Calculated properties

An O atom (bonded to 2 Ga and 1 Zn; 3.48 Å from the defect) at interstitial H (charge +1; as a hydroxyl; nearest metals Zn at 2.5 Å, In at 2.6 Å, Ga at 2.6 Å, Zn at 2.6 Å and Zn at 2.8 Å) in low-density amorphous structure of InGaZnO₄ at 4.75 grams per cubic centimetre was studied in r2SCAN (remark: such values missed their lab check; a learned potential made the glass; includes a lasting rearrangement of the glass; the sign means little, as η is near 1), where its ¹⁷O quadrupolar coupling constant C_Q equals 4.05 MHz and its asymmetry ηQ of the quadrupole coupling tensor equals 0.98.